DFT results

RPBE//r2SCAN+rVV10 gives the etch step (*O)SiF3 + HCl(g) → *OH + SiClF3(g) (HCl breaking the last Si-O back bond; once the site has reacted with 3 HF) on bare α-quartz SiO₂(0001) closed by siloxane bridges (simulation box with 1.44 nm² in-plane area) (remark: not checked against measurements) a ΔE_ads prior to reaction (< 0 when bound) of 0.05 eV, a reaction energy ΔEr (free reactants → free products) of -0.08 eV, a net energy change from separated reactants to separated products at the best site located of -0.11 eV, an energy of the adsorbed products relative to the separated reactants of 0.05 eV and a desorption energy of the gas-phase product of -0.13 eV.